Simulation summary

## amorphous SiO2 with 4.1 OH per nm², reaction [C2H3O2]* + TiCl4 → Cl* + [C2H3O2]TiCl3 at a full inhibitor layer of acetic acid (bound by AcOH + OH* → C2H3O2* + H2O; 3.4 per nm²), 1.45 nm² cell
rev-vdW-DF2//r²SCAN+rVV10 results
remark: not checked against measurements; an unconfirmed saddle; one patch of a glass that a learned potential made; the slab has a lower form
transition-state energy (relative to the separated reactants): 0.65 eV
activation barrier (from the adsorbed state): 1.31 eV

## TiN(111), with a full layer of O in the places of the next N, and H on one O in three, reaction O-H* + Zr(NMe2)4 → O-Zr(NMe2)3* + HNMe2 (Zr(NMe2)4 = tetrakis(dimethylamido)zirconium), 0.93 nm² cell
RPBE//r²SCAN+rVV10 results
remark: r2SCAN+rVV10 missed its lab check on barriers; from a constrained structure, not a true saddle
transition-state energy (relative to the separated reactants): 0.37 eV

## a-HfO2 with a surface OH coverage of 6.7 per nm², reaction O-H* + Hf(NEtMe)4 → O-Hf(NEtMe)3* + HNEtMe (Hf(NEtMe)4 = tetrakis(ethylmethylamido)hafnium) at a full inhibitor layer of aniline (bound by aniline + OH* → C6H6N* + H2O; 4.2 per nm²), less one molecule per cell,, simulation cell cross-section 1.19 nm²
rev-vdW-DF2//r²SCAN+rVV10 results
remark: not checked against measurements; a surface atom is drawn up, over an unknown barrier; an unconfirmed saddle; one patch of a glass that a learned potential made
transition-state energy (relative to the separated reactants): 0.25 eV
shift of the transition-state energy by the inhibitor (inhibited less uninhibited surface, each at its best site): 2.00 eV

## amorphous hydrogenated silicon nitride (SiN:H) with 20 atomic percent hydrogen (simulation cell Si44N62H26), reaction Si-N + H2 → Si-H + H-N of one molecule with one Si-N bond, local geometry of one bond selected for a low transition state: length 1.88 Å, Si–N–Si angles involving it 119° and 129°, 4 N nearest neighbours at the attacked Si, 3 Si at the leaving N
PBE0-D3(BJ) on r²SCAN+rVV10 geometries results
remark: barely checked against measurements; the glass is a bond-switching model; probably about 0.2 eV too low, to judge by coupled cluster on molecules; counted from a lower form of the glass
transition-state energy (relative to the free gas and the empty glass): 1.12 eV

## a-Al2O3 with a surface OH coverage of 7.2 per nm², reaction O-H* + Si3H8 → O-SiH2(SiH3)* + SiH4, simulation cell cross-section 1.11 nm²
ωB97M-V//r²SCAN+rVV10 results
remark: r2SCAN+rVV10 missed its lab check on barriers; a higher saddle may lie on the way; one patch of a glass that a learned potential made; other bonds change too; the slab has a lower form
transition-state energy (relative to the separated reactants): 0.20 eV

## bare Cu(111), reaction Zr(NMe2)4 → Zr(NMe2)3* + NMe2* (Zr(NMe2)4 = tetrakis(dimethylamido)zirconium) at a full inhibitor layer of acetylacetone (enol) (bound by Hacac → C5H7O2* + ½ H2; 2.7 per nm²), 1.48 nm² cell
optB88-vdW//r²SCAN+rVV10 results
remark: not checked against measurements; a higher saddle may lie on the way; from a constrained structure, not a true saddle; the inhibitors move aside, over an unknown barrier
transition-state energy (relative to the separated reactants): 0.02 eV
activation barrier (from the adsorbed state): 0.92 eV
shift of the transition-state energy by the inhibitor (inhibited less uninhibited surface, each at its best site): 1.10 eV

## glassy Si2N2O, reaction Si-N + H2 → Si-H + H-N of one molecule with one Si-N bond, averaged over 3 representative bonds
PBE0-D3(BJ) on r²SCAN+rVV10 geometries results
remark: barely checked against measurements; a learned potential made the glass; probably about 0.2 eV too low, to judge by coupled cluster on molecules; at some sites the attacked bond doesn't fully break
transition-state energy (relative to the free gas and the empty glass): 2.70 eV
activation barrier (from the molecule's lowest state beside the bond): 2.24 eV

## a-Si3N4 slab terminated by NH2 (4.3 nm⁻²) and NH (4.3 nm⁻²), reaction N-[C4H8O]* + RuCp2 → N-Ru(C5H5)* + [C4H8O]C5H5* (RuCp2 = bis(cyclopentadienyl)ruthenium) at a full inhibitor layer of butanal (bound by butanal → C4H8O*; 0.9 per nm²), simulation cell cross-section 1.16 nm²
r²SCAN+rVV10 results
remark: not checked against measurements; a higher saddle may lie on the way; from a constrained structure, not a true saddle; its edge-sharing tetrahedra may be unusually reactive; one patch of a glass that a learned potential made; the slab has a lower form
transition-state energy (relative to the separated reactants): 3.10 eV
activation barrier (from the adsorbed state): 4.02 eV

## hydroxylated monoclinic ZrO2(-111), with 4.5 bridging OH per nm², reaction [C4H10O3P]H* + Ru(EtCp)2 → [C4H10O3P]Ru(EtCp)* + EtCpH (Ru(EtCp)2 = bis(ethylcyclopentadienyl)ruthenium) at a full inhibitor layer of butylphosphonic acid (bound by BuPO3H2 + OH* → PC4H10O3* + H2O; 4.5 per nm²), 1.33 nm² cell
HSE06-D3(BJ)//r²SCAN+rVV10 results
remark: not checked against measurements; the reference layer relaxed to a lower form
transition-state energy (relative to the separated reactants): 2.54 eV
activation barrier (from the adsorbed state): 3.32 eV
reaction energy (from the separated reactants to the adsorbed products): 1.63 eV
reaction energy (from the separated reactants to the separated products): 2.48 eV

## bare W(110), reaction HfCl4 → HfCl3* + Cl* at a full inhibitor layer of ethanethiol (bound by EtSH → C2H5S* + ½ H2; 6.1 per nm²), less one molecule per cell,, 1.48 nm² cell
rev-vdW-DF2//r²SCAN+rVV10 results
remark: not checked against measurements; from a constrained structure, not a true saddle; the top may be a constrained point on the way into the layer
transition-state energy (relative to the separated reactants): -0.04 eV
shift of the transition-state energy by the inhibitor (inhibited less uninhibited surface, each at its best site): 2.58 eV

## clean (110) facet of Mo, reaction Ru(EtCp)2 → Ru(EtCp)* + EtCp* (Ru(EtCp)2 = bis(ethylcyclopentadienyl)ruthenium) at a full inhibitor layer of butanethiol (bound by BuSH → C4H9S* + ½ H2; 5.9 per nm²), less one molecule per cell,, simulation cell cross-section 1.54 nm²
rev-vdW-DF2//r²SCAN+rVV10 results
remark: not checked against measurements; from a constrained structure, not a true saddle; the inhibitors move aside, over an unknown barrier; the top may be a constrained point on the way into the layer
transition-state energy (relative to the separated reactants): 2.87 eV
shift of the transition-state energy by the inhibitor (inhibited less uninhibited surface, each at its best site): 5.03 eV

## amorphous hydrogenated silicon carbonitride (a-SiCN:H) containing 21 at.% hydrogen (Si46N32C26H28 model), reaction Si-C + NH3 → Si-NH2 + H-C of one molecule with one Si-C bond, for one representative 1.9 Å Si–C bond, attacked Si coordinated by 2 N and 2 C, leaving C by 2 H and 2 Si, at 107°, 110° and 112° to the breaking bond
r²SCAN on r²SCAN+rVV10 geometries results
remark: barely checked against measurements; the glass is a bond-switching model; this glass's gap and easiest reactions may be those of defects; probably about 0.2 eV too low, to judge by coupled cluster on molecules; the highest of 2 saddles; a higher saddle may lie on the way
transition-state energy (relative to the free gas and the empty glass): 2.80 eV

## amorphous SiOCN with 11% H (modelled as Si40O40N18C10H14), reaction Si-C + H2 → Si-H + H-C of one molecule with one Si-C bond, at one 1.93 Å bond picked as typical, with the attacked Si bonded to 1 O, 1 N and 2 C, and the leaving C to 4 Si at angles of 102°, 107° and 113° to the bond
r²SCAN+rVV10 results
remark: barely checked against measurements; the glass is a bond-switching model; other bonds change too; probably about 0.2 eV too low, to judge by coupled cluster on molecules
transition-state energy (relative to the free gas and the empty glass): 2.77 eV
activation barrier (from the molecule's lowest state beside the bond): 0.97 eV

## clean (0001) facet of Ru, reaction [C4H10O3P]H* + Hf(NEtMe)4 → [C4H10O3P]Hf(NEtMe)3* + HNEtMe (Hf(NEtMe)4 = tetrakis(ethylmethylamido)hafnium) at a full inhibitor layer of butylphosphonic acid (bound by BuPO3H2 → PC4H10O3* + ½ H2; 5.7 per nm²), less one molecule per cell,, simulation cell cross-section 1.57 nm²
r²SCAN+rVV10 results
remark: not checked against measurements; a higher saddle may lie on the way; from a constrained structure, not a true saddle; the reference layer relaxed to a lower form
transition-state energy (relative to the separated reactants): 1.40 eV
activation barrier (from the adsorbed state): 2.09 eV

## a-TiO2 with a surface OH coverage of 4.1 per nm², reaction O-H* + Ru(EtCp)2 → O-Ru(EtCp)* + EtCpH (Ru(EtCp)2 = bis(ethylcyclopentadienyl)ruthenium) at a full inhibitor layer of ethanol (bound by EtOH + OH* → C2H5O* + H2O; 4.1 per nm²), less one molecule per cell,, simulation cell cross-section 1.46 nm²
r²SCAN+rVV10 results
remark: not checked against measurements; an unconfirmed saddle; one patch of a glass that a learned potential made
transition-state energy (relative to the separated reactants): 1.48 eV
activation barrier (from the adsorbed state): 2.27 eV
shift of the transition-state energy by the inhibitor (inhibited less uninhibited surface, each at its best site): 1.08 eV

## a-SiC:H with 42 at.% H (modeled as Si40C44H60), reaction Si-Si + NH3 → Si-NH2 + H-Si of one molecule with one Si-Si bond, at one 2.39 Å bond picked for a low product, with the attacked Si bonded to 1 H, 2 C and 1 Si, and the leaving Si to 2 C and 2 Si at angles of 95°, 115° and 130° to the bond
PBE0-D3(BJ) on r²SCAN+rVV10 geometries results
remark: barely checked against measurements; the glass is a bond-switching model; other bonds change too; probably about 0.2 eV too low, to judge by coupled cluster on molecules
transition-state energy (relative to the free gas and the empty glass): 3.25 eV
activation barrier (from the molecule's lowest state beside the bond): 3.38 eV

## amorphous SiO2 (OH/Si = 1/6, modeled as Si36O75H6), reaction Si-OH + HCl → Si-Cl + H2O of one molecule with one Si-OH bond, single typical site, bond length 1.62 Å, target Si coordination: 4 O, leaving O coordination: 1 H and 1 Si, angle to the bond at O: 122°
rev-vdW-DF2 on r²SCAN+rVV10 geometries results
remark: barely checked against measurements; the glass is a bond-switching model; probably about 0.2 eV too low, to judge by coupled cluster on molecules; leaves out any barrier to the bond's final parting
transition-state energy (relative to the free gas and the empty glass): 0.99 eV
activation barrier (from the molecule's lowest state beside the bond): 1.32 eV

## glassy ZrSiO4, reaction Zr-O + H2O → Zr-OH + H-O of one molecule with one Zr-O bond, single typical site, bond length 1.99 Å, target Zr coordination: 8 O, leaving O coordination: 1 Si and 1 Zr, angle to the bond at O: 160°
rev-vdW-DF2 on r²SCAN+rVV10 geometries results
remark: barely checked against measurements; a learned potential made the glass; other bonds change too; probably about 0.2 eV too low, to judge by coupled cluster on molecules; the search is unsure in glasses with a metal; the attacked bond doesn't fully break; a higher saddle may lie on the way
transition-state energy (relative to the free gas and the empty glass): 1.71 eV

## a-Ta2O5 with a surface OH coverage of 4.7 per nm², reaction [C2H5O]* + Ru(tmm)(CO)3 → [C2H5O]Ru(tmm)(CO)2* + CO (Ru(tmm)(CO)3 = tricarbonyl(trimethylenemethane)ruthenium) at a full inhibitor layer of ethanol (bound by EtOH + OH* → C2H5O* + H2O; 4.7 per nm²), less one molecule per cell,, simulation cell cross-section 1.27 nm²
HSE06-D3(BJ)//r²SCAN+rVV10 results
remark: not checked against measurements; an unconfirmed saddle; one patch of a glass that a learned potential made; the slab has a lower form
transition-state energy (relative to the separated reactants): 1.27 eV
activation barrier (from the adsorbed state): 1.98 eV

## AlN(0001), with NH2 on three in four of the top Al atoms and NH3 on the rest, carrying the product of Ru(tmm)(CO)3 → Ru(tmm)(CO)2* + CO, reaction Ru(tmm)(CO)2* + H2 → Ru(tmm)(CO)(H2)* + CO, simulation cell cross-section 1.00 nm²
optB88-vdW//r²SCAN+rVV10 results
remark: not checked against measurements; the polar slab has an unscreened field; the precursor's own reaction is doubtful; the reference surface relaxed to a lower form
transition-state energy (relative to the separated reactants): 1.99 eV
reaction energy (from the separated reactants to the adsorbed products): 1.31 eV
reaction energy (from the separated reactants to the separated products): 1.55 eV
desorption energy of the gaseous product: 0.24 eV

## amorphous Y2Si2O7, reaction Y-O + H2O → Y-OH + H-O of one molecule with one Y-O bond, at one 2.37 Å bond picked as typical, with the attacked Y bonded to 7 O, and the leaving O to 1 Si and 2 Y at angles of 87° and 129° to the bond
r²SCAN+rVV10 results
remark: barely checked against measurements; a learned potential made the glass; other bonds change too; probably about 0.2 eV too low, to judge by coupled cluster on molecules; the search is unsure in glasses with a metal; the attacked bond doesn't fully break
transition-state energy (relative to the free gas and the empty glass): 0.84 eV